First-principles data

We ran r²SCAN+rVV10 on WS2 (2H polytype, P63/mmc) containing 7.7×10²⁰ Hf atoms per cm³ on 4.17% of its W lattice sites (bulk layered crystal, charge-neutral dopants in a periodic supercell, lattice of the undoped host from r2SCAN+rVV10, local symmetry -6m2) (remark: not checked against measurements) and found that its mean nearest-neighbour distance of hafnium is 2.489 Å, its shift of Hf away from its nominal lattice site is 0.00 Å and its ⟨dNN⟩ of the replaced atom in the pure host is 2.409 Å.